Computed values

AM05 gives Be4KAs3 (#123) a lowest optical phonon at the zone centre (negative if imaginary) of 67.33 cm⁻¹.
DFT (r2SCAN) predicts that SnSc2MgO6 (#146) has a lowest optical phonon at the zone centre (negative if imaginary) of 194.9 cm⁻¹.
DFT-PBEsol predicts that Zn3Cd2MgTe6 (#25) has a lowest optical phonon at the zone centre (negative if imaginary) of 27.57 cm⁻¹.
SevenNet-l3i5+D3(BJ) (machine-learned potential) gives Sn4HfSe10 (#164) a lowest optical phonon at the zone centre (negative if imaginary) of 12.96 cm⁻¹.
PET-OMat-S (machine-learned potential) gives ordered Mn2CoSi0.5Ge0.5 (#115) a lowest optical phonon at the zone centre (negative if imaginary) of 148.8 cm⁻¹.
hybrid DFT (HSE06) predicts that HfRh4In2Si (P4/mmm) has a lowest optical phonon at the zone centre (negative if imaginary) of 87.47 cm⁻¹.
DFT (r2SCAN) gives Lu (P63/mmc) (-0.75% uniaxial strain along [11-20]) a lowest optical phonon at the zone centre (negative if imaginary) of 68.44 cm⁻¹.
rVV10 predicts that CrCa2O3I (#129) has a lowest optical phonon at the zone centre (negative if imaginary) of -61.27 cm⁻¹.